Calculations on tetragonal Al2ZnRhSr [I4mm] with PET-OMat-S (machine-learned potential) yield an elastic stiffness c44 of 33.51 GPa, a Hill-averaged Poisson ratio of 0.325, a longitudinal sound velocity vl (polycrystalline) of 4.341 km/s, a polycrystalline transverse sound velocity of 2.211 km/s and a Debye temperature from elastic constants of 269.9 K.